First-principles data

| Compound | Space group | Theory | Bulk modulus calculated with the HSE06 hybrid functional [GPa] | Modulus of rigidity from HSE06 [GPa] | E (HSE06) [GPa] |
|---|---|---|---|---|---|
| PtCu4O5 | P42/m, tetragonal | HSE06 | 171 | 43 | 118 |